Crystal  Space group  Case  Method  Remark  Result
orthorhombic barium zinc oxide  Cmcm, orthorhombic  -  HSE  -  calculated VBM–CBM gap 3.8 eV
tetragonal intermetallic HfSc3Ta4Ga4  I4mm, tetragonal  -4.5% uniaxial strain along [100]  r²SCAN  without LO-TO splitting  highest-frequency Γ mode without LO–TO splitting 281 cm^-1
rhombohedral GeAs2Te4  R-3m, rhombohedral  -  optB88-vdW  -  heat of formation 0.0 eV per atom
tetragonal yttrium indium scandium telluride YInSc2Te2  P4mm, tetragonal  -  r2SCAN+rVV10  doubtful: it includes the strain energy of another functional's geometry  ΔE_mix vs. P4/nmm YScTe and P4/nmm InScTe 70.10 meV per atom
tetragonal calcium molybdenum indium nitride Ca2MoInN  P4/mmm, tetragonal  -  r²SCAN  -  density of states within about 0.2 eV of the Fermi energy 0.485 states/eV per atom; degree of spin polarisation around EF -53.06 %
orthorhombic Cd2Hg2S3Se  Pmm2, orthorhombic  -  r²SCAN  -  heat of formation -0.5 eV per atom
trigonal zirconium tantalum aluminum carbide ZrTa3Al2C2  P3m1, trigonal  -  vdW-DF2  -  density of states within about 0.2 eV of the Fermi energy 0.387 states/eV per atom
CuAsN2  I-42d  -  GAM  -  bulk modulus B 132 GPa
rhombohedral In7As3Sb4  R3m, rhombohedral  -  PET-MAD-S 1.6+D3(BJ) (machine-learned potential)  -  minimum optical phonon frequency ω_min at the Γ point (imaginary modes negative) 21.65 cm^-1; directionally averaged lattice thermal conductivity κL at room temperature 9.646 W m-1 K-1; in-plane (⊥ c) lattice thermal conductivity at room temperature 9.962 W m-1 K-1; phonon thermal conductivity along the c-axis at room temperature 9.014 W m-1 K-1; mean κ_lat of the monoisotopic crystal at room temperature 9.679 W m-1 K-1
orthorhombic intermetallic Hf2ZrIn3  Cmmm, orthorhombic  -  HSE  without LO-TO splitting  highest-frequency Γ mode without LO–TO splitting 195 cm^-1
monoclinic Rb5NaC2O6F2  Pm, monoclinic  -  r²SCAN  -  minimum optical phonon frequency ω_min at the Γ point (imaginary modes negative) -89.04 cm^-1; mean clamped-ion dielectric constant 2.237; polarization-averaged long-wavelength refractive index 1.496
rhombohedral strontium aluminum titanium oxide SrAl2TiO6  R-3, rhombohedral  -  GGA-PBEsol  without LO-TO splitting  highest-frequency Γ mode without LO–TO splitting 661 cm^-1
hexagonal calcium strontium iodide Ca2SrI6  P-62m, hexagonal  -  WC  doubtful  directional harmonic mean hole mass ⟨1/mh*⟩⁻¹ 2.776 m_e
tetragonal intermetallic MgLa2  P4/mmm, tetragonal  -  LDA (VWN)  -  density of states within about 0.2 eV of the Fermi energy 1.299 states/eV per atom
rhombohedral rubidium potassium copper arsenide RbK2Cu3As2  R-3m, rhombohedral  -  GGA-PBEsol  doubtful  mean clamped-ion dielectric constant 8.070; polarization-averaged long-wavelength refractive index 2.841
tetragonal strontium silver silicide SrAg2Si2  I4/mmm, tetragonal  -  r²SCAN  -  ρab (phonon-limited, 300 K) 12.23 μΩ cm; phonon-induced electrical resistivity in the c direction at room temperature 7.731 μΩ cm; total EPC strength λ 0.260; electron mean free path λ (300 K) 15.29 nm